Calculations on the reaction CCTBA → CO* + C11H10Co2O5* (dissociative adsorption) on uncovered (0001) face of alpha-phase Al$_{2}$O$_{3}$ (periodic surface cell, 1.37 nm²) with r²SCAN+rVV10 yield a d_Co-O (new bond, final state) of 2.10 angstrom and a d_C-Al (new bond, final state) of 2.23 angstrom.